Cs3RbCa4As2Sb2 (I4mm) by DFT (r2SCAN) -> ΔHf -1.0 eV atom⁻¹
TaNb2TiC4 (P3m1) by RPA@r²SCAN -> ΔHf -0.2 eV atom⁻¹